When Ta2Co3Al (P4/mmm) is calculated with vdW-DF-C09, the density of states within about 0.2 eV of the Fermi energy is 0.897 states/eV per atom.